| compound | symmetry | system | method | density of states within about 0.4 eV of the Fermi level [states/eV per atom] |
|---|---|---|---|---|
| SnZnRh4Sc2 | R-3m | In_{Zn}, on 1 of 4 sublattice sites | r2SCAN+rVV10 | 0.396 |